First-principles data

When the (010) surface of Tl4InI5 [Immm] (3.4 Å film) is calculated with PET-OMAD-S (machine-learned potential), the surface energy σ is 0.1 J/m2.
When the (001) surface plane of SrTeO₄ [#15] (d_slab = 8.2 Å) is calculated with DFT-r2SCAN (remark: doubtful: it includes the strain energy of another functional's geometry), the surface energy σ is 0.9 J/m2.
When the (100) surface plane of LaRh₂Si₂N [#139] (d_slab = 6.0 Å) is calculated with HSE12s (remark: doubtful: it includes the strain energy of another functional's geometry), the surface energy σ is 1.9 J/m2.
We ran DFT-r2SCAN on the (110) surface plane of Zr₂MoAu [#123] (d_slab = 7.2 Å) and found that its surface energy σ is 1.9 J/m2.
When the (110) surface plane of Hf₂VC₃ [#139] (d_slab = 9.0 Å) is calculated with r²SCAN+SOC, the surface energy σ is 1.4 J/m2.
When the (101) surface of RhAuIn4 [P4/mmm] (7.4 Å film) is calculated with HSEsol (remark: doubtful: it includes the strain energy of another functional's geometry), the surface energy σ is 0.9 J/m2.
We ran DFT-PBEsol on the (001) surface plane of CaCuO₂ [#63] (d_slab = 3.8 Å) and found that its surface energy σ is 1.0 J/m2.
We ran r²SCAN+SOC on the (100) surface plane of SrPd₂Sb [#62] (d_slab = 7.8 Å) (remark: doubtful: it includes the strain energy of another functional's geometry) and found that its surface energy σ is 1.0 J/m2.
When the (100) surface of TaPd [P4/nmm] (9.8 Å film) is calculated with DFT-PBEsol, the surface energy σ is 2.8 J/m2.
We ran r²SCAN+D4 on the (010) surface of Sr2LuBiO6 [P21/c] (8.9 Å film) and found that its surface energy σ is 1.4 J/m2.
When the (100) surface of ScPd2Cu [I4/mmm] (6.0 Å film) is calculated with MACE-MPA-0 (machine-learned potential), the surface energy σ is 1.4 J/m2.
We ran r²SCAN+rVV10 on the (110) surface plane of CrRh [#123] (d_slab = 7.4 Å) (remark: doubtful: it includes the strain energy of another functional's geometry) and found that its surface energy σ is 2.0 J/m2.
When the (110) surface plane of Ta₂Mo [#139] (d_slab = 4.5 Å) is calculated with EAM (force field), the surface energy σ is 2.0 J/m2.
When the (001) surface of SrAl2TiO6 [C2/c] (8.3 Å film) is calculated with rigid-ion Morse (force field), the surface energy σ is 1.4 J/m2.
When the (10-11) surface plane of W₆Fe₇ μ phase (d_slab = 12.0 Å) is calculated with PET-OMat-S (machine-learned potential), the surface energy σ is 3.3 J/m2.
When the (11-20) surface plane of ordered In₀.₈Ga₀.₂As₀.₂Sb₀.₈ [#160] (d_slab = 6.7 Å) is calculated with DFT-HSE06 (remark: doubtful: it includes the strain energy of another functional's geometry), the surface energy σ is 0.5 J/m2.
When the (100) surface of CaBe2N2 [I4/mcm] (5.5 Å film) is calculated with PET-OMat-S+D3(BJ) (machine-learned potential), the surface energy σ is 2.7 J/m2.
We ran MACE-MPA-0 (machine-learned potential) on the (100) surface plane of In₅GaSb₆ [#5] (d_slab = 6.8 Å) and found that its surface energy σ is 0.4 J/m2.
When the (100) surface plane of MoNi₂Si₂ [#127] (d_slab = 13.4 Å) is calculated with HISS (remark: doubtful: it includes the strain energy of another functional's geometry), the surface energy σ is 2.8 J/m2.
When the (010) surface plane of Sc₃Hf₂ZrN₆ [#12] (d_slab = 14.3 Å) is calculated with optB88-vdW (remark: doubtful: it includes the strain energy of another functional's geometry), the surface energy σ is 3.3 J/m2.
We ran TPSS on the (001) surface of alpha-cristobalite BeF2 [P41212] (9.9 Å film) (remark: doubtful: it includes the strain energy of another functional's geometry) and found that its surface energy σ is 0.7 J/m2.
When the (010) surface plane of Sc₄BBrCl₄ [#12] (d_slab = 5.3 Å) is calculated with r²SCAN+SOC (remark: doubtful: it includes the strain energy of another functional's geometry), the surface energy σ is 1.0 J/m2.
When the (110) surface plane of Ag₉Cu [#83] (d_slab = 18.0 Å) is calculated with DFT (LDA) (remark: doubtful: it includes the strain energy of another functional's geometry), the surface energy σ is 1.7 J/m2.
We ran optB88-vdW on the (110) surface plane of ordered SnSe₀.₂₅Te₀.₇₅ [#13] (d_slab = 11.1 Å) (remark: doubtful: it includes the strain energy of another functional's geometry) and found that its surface energy σ is 0.4 J/m2.
When the (100) surface plane of V₁₀Mn [#12] (d_slab = 13.7 Å) is calculated with DFT-r2SCAN, the surface energy σ is 3.0 J/m2.
We ran DFT-r2SCAN on the (100) surface plane of MgZnGa [#12] (d_slab = 11.3 Å) and found that its surface energy σ is 0.9 J/m2.
We ran r²SCAN+rVV10 on the (010) surface plane of Ta₂NiGe [#11] (d_slab = 3.6 Å) and found that its surface energy σ is 2.7 J/m2.
When the (110) surface plane of MoRu₂Al [#123] (d_slab = 8.4 Å) is calculated with vdW-DF3-opt1 (remark: doubtful: it includes the strain energy of another functional's geometry), the surface energy σ is 2.7 J/m2.
When the (010) surface plane of RbKS [#62] (d_slab = 9.9 Å) is calculated with N12-SX (remark: doubtful: it includes the strain energy of another functional's geometry), the surface energy σ is 0.3 J/m2.
We ran HISS+SOC on the (100) surface plane of LaAu₂GaSn [#129] (d_slab = 4.5 Å) (remark: doubtful: it includes the strain energy of another functional's geometry) and found that its surface energy σ is 1.0 J/m2.
We ran WC on the (001) surface plane of Pt₂Pd₅ [#12] (d_slab = 12.2 Å) (remark: doubtful: it includes the strain energy of another functional's geometry) and found that its surface energy σ is 2.1 J/m2.
When the (10-10) surface plane of Ta₄W₂Mo₃ [#164] (d_slab = 3.9 Å) is calculated with SevenNet-l3i5 (machine-learned potential), the surface energy σ is 2.9 J/m2.